First-principles data

tetragonal Sc2Rh4Ag2B (No. 139) by r²SCAN => cell volume per atom 14.8 Å^3/atom